Computed values

* Y5S7 (No. 12), neutral interstitial sulfur, 36-atom host supercell: r2SCAN meta-GGA largest displacement of a host atom 2.858 Å
* SrH2S2 (No. 164), nanosheet, 1-layer: rVV10 average electron effective mass 0.48 m_e
* Nb2WS5Se (No. 8), neutral niobium vacancy, 36-atom host supercell: rev-vdW-DF2 DOS near EF (about ±0.4 eV) 0.564 states/eV per atom
* CdHg2SeTe2 (No. 44), (100) slab, 6.8 Å thick film: DFT (PBEsol) valence band maximum below the vacuum level 5.0 eV
* K2PbSnAs2 (No. 156): TM average electron effective mass 0.15 m_e
* Hf3Co2Ni4Si6 (No. 12), neutral silicon vacancy (site 1 of 3), 45-atom host supercell: r2SCAN meta-GGA average nearest-neighbor outward relaxation at the defect site -0.149 Å, largest displacement of a host atom 0.300 Å
* AuNbS3 (No. 63), neutral gold vacancy, 30-atom host supercell: OFR2 DOS near EF (about ±0.4 eV) 0.244 states/eV per atom
* pyrite-type magnesium peroxide, silver-for-magnesium substitution, 1 out of 16: OFR2 net spin magnetic moment per cell 0.999 μB, highest spin moment of any atom 0.366 μB
* Ba7Bi3O2 (No. 139): r2SCAN meta-GGA DOS near EF (about ±0.4 eV) 0.465 states/eV per atom
* BaFeRhP2 (I-4m2), (100) surface, 7.7 Å film: PBEsol+DMFT computed band gap 0.0 eV
* ordered Mg0.75Hg0.25S (No. 65), neutral antisite mercury on the sulfur sublattice (next to 2 Hg and 4 Mg), 32-atom host supercell: optB88-vdW computed width of the largest electronic gap close to EF 0.351 eV, computed electronic gap between occupied and empty levels 0.000 eV
* PrCu2Si2 (No. 139): DFT (PBEsol) cell parameter a 4.010 Å, lattice constant c 9.866 Å, calculated density 6.787 g/cm³, avg. NN distance rNN 2.515 Å, minimum nearest-neighbour distance 2.371 Å; vs experiment: a = 4.085, c = 9.931 Å (ThCr2Si2 type, powder, 300 K, X-ray diffraction)
* Rh3CuAl2 (P4/mmm): PBEsol+DMFT computed band gap 0.0 eV
* Fe2PtPdNi2 (No. 123): r2SCAN meta-GGA DOS near EF (about ±0.2 eV) 0.927 states/eV per atom, electron spin polarization in an energy window around EF -65.32 %, highest spin moment of any atom 3.179 μB
* Sc5Si2Sb (No. 69), zirconium-for-scandium substitution (4-fold site), 1 out of 20: r²SCAN+SOC DOS near EF (about ±0.4 eV) 1.099 states/eV per atom
* 8H-SiC (P63mc), Pd substituting for Si (site 1 of 4), 12.5% Pd: B3PW91 (remark: doubtful) net spin magnetic moment per cell 0.400 μB, highest spin moment of any atom 0.114 μB
* C40 titanium disilicide, tantalum-for-titanium substitution, Ta doping level: 11.1%: BEEF-vdW DOS near EF (about ±0.4 eV) 0.391 states/eV per atom
* Ba2Pt (R-3m): HSE06 hybrid DFT computed band gap 0.0 eV
* Mg4La2IrRh (No. 38), lithium-for-magnesium substitution (next to 2 Ir, 5 La, 4 Mg and 1 Rh), 1 out of 12: r²SCAN+SOC DOS near EF (about ±0.4 eV) 0.620 states/eV per atom
* Mn5FeGeGa (No. 38): r2SCAN meta-GGA (remark: doubtful: it includes the strain energy of another functional's geometry) mixing energy relative to Mn6GeGa and Fe6GeGa in the Amm2 structure 52.48 meV per atom
* MnFe5 (No. 1): PBEsol+DMFT computed band gap 0.0 eV
* Y6In2O (Fm-3m), neutral Y vacancy, 36-atom cell, from the pure elements: MACE-MPA-0 (machine-learned potential) formation enthalpy 1.1 eV
* Ca3Pd2As4 (No. 12), (001) slab, 16.1 Å thick film: HSE06 hybrid DFT (remark: doubtful: it includes the strain energy of another functional's geometry) surface energy 0.8 J/m^2
* PbFI (No. 129), nanosheet, 1-layer: MS-PBEl computed band gap 2.6 eV